Simulation summary

PBEsol run on AlIr2ZrY (I-4m2, No. 119), uniaxially strained by -2.4% along [001] (remark: doubtful) finished: energy difference ΔE with respect to the unstrained lattice = 5.116 meV per atom
PBEsol run on ScYRb2Se4 (P2/m, No. 10), uniaxially strained by -1.2% along [001] finished: energy difference ΔE with respect to the unstrained lattice = 0.824 meV per atom, tension-positive uniaxial stress = -0.786 GPa
vdW-DF3-opt2 run on rhombohedral TiBaO3, uniaxially strained by +1% along [11-20] finished: energy difference ΔE with respect to the unstrained lattice = 0.559 meV per atom, tension-positive uniaxial stress = 1.372 GPa
LDA run on ordered Rb0.5K0.5O (C2/c, No. 15), uniaxially strained by +2.25% along [001] finished: energy difference ΔE with respect to the unstrained lattice = 1.052 meV per atom, tension-positive uniaxial stress = 0.803 GPa
r²SCAN run on half-Heusler TiPtGe (F-43m), -1.5% biaxial strain in the (110) plane finished: energy difference ΔE with respect to the unstrained lattice = 7.712 meV per atom, average in-plane stress (tensile positive) = -4.642 GPa
rVV10 run on ordered W0.5Mo0.5S1.75Se0.25 (P3m1, No. 156), (0001)-plane biaxial strain: +0.75% finished: energy difference ΔE with respect to the unstrained lattice = 1.672 meV per atom, average in-plane stress (tensile positive) = 1.869 GPa
PBEsol run on α-NaFeO2-type HfSrN2, (0001)-plane biaxial strain: -1% finished: energy difference ΔE with respect to the unstrained lattice = 3.645 meV per atom, average in-plane stress (tensile positive) = -4.023 GPa
SevenNet-0 (machine-learned potential) run on open-framework Si (Si24) (Cmcm), +1% biaxial strain in the (010) plane finished: energy difference ΔE with respect to the unstrained lattice = 1.556 meV per atom, average in-plane stress (tensile positive) = 1.127 GPa
PET-MAD-S 1.6 (machine-learned potential) run on Ga3AlP4 (R3m), -2.4% uniaxial strain along [0001] finished: energy difference ΔE with respect to the unstrained lattice = 5.502 meV per atom, tension-positive uniaxial stress = -3.695 GPa
PET-OMAD-S (machine-learned potential) run on rock-salt SnSe (Fm-3m, No. 225), uniaxial [110] strain of +2.4%, laterally clamped finished: energy difference ΔE with respect to the unstrained lattice = 3.768 meV per atom, tension-positive uniaxial stress = 1.825 GPa
PBEsol run on AlB4N5 (R3m), +1% biaxial strain in the (0001) plane, other dimensions held finished: energy difference ΔE with respect to the unstrained lattice = 3.228 meV per atom, average in-plane stress (tensile positive) = 7.955 GPa
PET-MAD-S 1.6 (machine-learned potential) run on AuAlS2 (R-3m), +2% biaxial strain in the (0001) plane finished: energy difference ΔE with respect to the unstrained lattice = 6.601 meV per atom, average in-plane stress (tensile positive) = 2.623 GPa
PET-OMAD-S (machine-learned potential) run on stannite CdCu2GeSe4, (001)-plane biaxial strain: -3.6% finished: energy difference ΔE with respect to the unstrained lattice = 12.98 meV per atom, average in-plane stress (tensile positive) = -2.623 GPa
r²SCAN run on cubic Hf3N4, uniaxially strained by -1.5% along [110] finished: energy difference ΔE with respect to the unstrained lattice = 2.444 meV per atom, tension-positive uniaxial stress = -5.050 GPa
r²SCAN+D3(BJ) run on BiAlSe (P2_1/m, No. 11), uniaxially strained by +2.4% along [010] finished: energy difference ΔE with respect to the unstrained lattice = 3.315 meV per atom, tension-positive uniaxial stress = 1.464 GPa
PET-OMAD-S (machine-learned potential) run on GaAl2P2As (P3m1), +2% uniaxial strain along [11-20] finished: energy difference ΔE with respect to the unstrained lattice = 2.705 meV per atom, tension-positive uniaxial stress = 2.057 GPa